DFT results

reaction of ZnCl$_{2}$ with N$_{2}$H$_{4}$ to form Zn(NH$_{2}$NH)Cl and HCl in the gas phase
functional: ωB97X-D3(BJ)
Zn–N internuclear separation for the new bond in the first-listed product: 1.80 Å
MBO of the newly formed Zn–N bond in product 1: 1.08
Hirshfeld atomic charge of zinc in product 1: 0.56 e
H-Cl distance (new bond, second product): 1.28 Å
MBO(H–Cl) for the new bond in the second product: 0.99